Compound; Symmetry; Method; Magnetic polarisation J (μ_0M) from DFT-PBE [T]
K₂AuCrF₆; No. 164; PBE; 0.20